Computed values

- Al2O3/GaN(0001) with N_O near the interface, Al2O3/GaN interface #1 (Ga-polar, (0001)), 2.7 Å on the amorphous Al2O3 side, bonded to 3 Al: HSE06 (remark: one site in one model; this method missed its lab check) ε(0/-1) − E_VBM, GaN 1.48 eV, (0/-1) charge transition level below the CBM of GaN 1.73 eV, Fermi level above the amorphous Al2O3 VBM at which charge states 0 and -1 have equal formation energy 2.18 eV, depth of the (0/-1) defect level below the conduction band edge of amorphous Al2O3 3.25 eV
- Ge at the Ga site near the SiO2-on-GaN polar-face interfaces, interface 1 (SiO2 on Ga-polar GaN(0001)), 3.2 Å into the GaN: r2SCAN (remark: one site in one model; the same calculation in HSE06 missed its lab check) ε(+1/0) − E_VBM, GaN 2.24 eV
- interstitial H near the interface of Al2SiO5 on GaN(0001), 3.3 Å into the amorphous Al2SiO5 from interface 2, the N face, (000-1), of GaN against Al2SiO5, bonded to 1 O at charge +1, bonded to 2 Al at charge -1: r2SCAN (remark: one site in one model; one charge is only metastable; the same calculation in HSE06 missed its lab check) ε(+1/0) − E_VBM, GaN 4.26 eV
- N vacancy near the interface of Si3N4 on the polar faces of GaN, 5.1 Å deep in a-Si3N4 on Ga-face GaN (0001), interface 1: TASK (remark: one site in one model; includes a wider rearrangement of the stack; the same calculation in HSE06 missed its lab check) ε(+1/0) − E_VBM, GaN 2.09 eV
- Ga vacancy near the interface of coherently strained Al0.25Ga0.75N on GaN(0001), in GaN, 3.6 Å from interface 1 (GaN (0001), Ga face, against Al0.25Ga0.75N), 4 N neighbours: TASK (remark: one site in one model; the same calculation in HSE06 missed its lab check) ε(0/-1) − E_VBM, GaN 0.89 eV, ε(-1/-2) − E_VBM, GaN 1.31 eV, ε(-2/-3) − E_VBM, GaN 1.73 eV
- N-vacancy defect near the interface between HfO2 and GaN(0001), GaN side of interface 1, the Ga-face (0001) of GaN facing HfO2, 1.5 Å in, 4 Ga neighbours: HSE06 (remark: one site in one model; a metastable level; the defect moves or rebonds away from this site; includes a wider rearrangement of the stack; not converged with the cell's size; this method missed its lab check) ε(+3/+2) − E_VBM, GaN 1.89 eV, (+3/+2) charge transition level below the CBM of GaN 1.32 eV, Fermi level above the amorphous HfO2 VBM at which charge states +3 and +2 have equal formation energy 2.96 eV, depth of the (+3/+2) defect level below the conduction band edge of amorphous HfO2 2.59 eV
- Ga vacancy near the interface of coherently strained Al0.5Ga0.5N on GaN(0001), in GaN, 6.2 Å from interface 1 (GaN (0001), Ga face, against Al0.5Ga0.5N), 4 N neighbours: HSE06 (remark: one site in one model; a metastable level; the defect moves or rebonds away from this site; this method missed its lab check) ε(+3/+2) − E_VBM, GaN 0.93 eV, (+3/+2) charge transition level below the CBM of GaN 2.29 eV, ε(+3/+2) − E_VBM, Al0.5Ga0.5N 1.40 eV, (+3/+2) charge transition level below the CBM of Al0.5Ga0.5N 2.75 eV